DFT results

Sn<sub>2</sub>Te<sub>5</sub> (space group C2/m, no. 12) was studied in r2SCAN + SOC (remark: The undoped crystal's own electrons and holes change the coefficient by 10 μV/K or more up to 10¹⁸ per cm³ at 300 K, up to 10¹⁹ at 600 K and up to 10¹⁹ at 900 K, and the second set's often at heavier doping and lower temperature too. Those values hang on the gap, and on giving electrons and holes the same relaxation time. r2SCAN usually makes a gap too narrow. HSE06 gives these bands a gap of 0.32 eV), where its intrinsic electrical conductivity divided by the relaxation time at 300 K equals 0.084 ×10¹⁸ per Ω m s, its intrinsic electrical conductivity divided by the relaxation time at 600 K equals 0.74 ×10¹⁸ per Ω m s and its intrinsic electrical conductivity divided by the relaxation time at 900 K equals 2.2 ×10¹⁸ per Ω m s. Hole carriers in BaNbF₇ (space group P2₁/m, No. 11) was studied in HSE06 + SOC (remark: The holes are so heavy that they may hop rather than move in bands, which the calculation assumes), where its Seebeck coefficient (1e+18 cm⁻³ doping, 600 K) equals 837 uV/K, its Seebeck coefficient (1e+19 cm⁻³ doping, 600 K) equals 639 uV/K, its Seebeck coefficient (1e+20 cm⁻³ doping, 600 K) equals 441 uV/K and its Seebeck coefficient (1e+21 cm⁻³ doping, 600 K) equals 245 uV/K.